Er0.5Ta0.5O1.71N0.19/4H-SiC heterojunction
functional: dielectric-dependent PBE0
remark: a learned potential made the glass; 4f levels left out
calculated band gap of the dielectric: 5.03 eV

Nb0.8Sc0.2O2.3/GaN heterojunction
functional: dielectric-dependent PBE0
remark: a learned potential made the glass
calculated band gap of the dielectric: 5.28 eV

Sr0.6P0.4O1.6/4H-SiC heterojunction
functional: dielectric-dependent PBE0
remark: a learned potential made the glass
calculated band gap of the dielectric: 7.02 eV

Sr0.7Zr0.3O1.3/GaN heterojunction
functional: dielectric-dependent PBE0
remark: a learned potential made the glass
calculated band gap of the dielectric: 5.08 eV